[r²SCAN] HfZrO4 (Pc), -0.8% biaxial strain in the (001) plane: CBM effective mass = 1.83 m_e